Computed values

[AM05] CsKS [P4_2/mmc]: volume per atom = 39.9 Å3/atom
[MACE-MPA-0 (machine-learned potential)] TaNb2N3 [P4/mmm]: volume per atom = 12.9 Å3/atom
[r2SCAN+D3(BJ)] AsSeCl [P3m1], at 4 GPa: volume per atom = 21.7 Å3/atom
[HSE] WTaNbAl9 [Fmm2]: volume per atom = 15.4 Å3/atom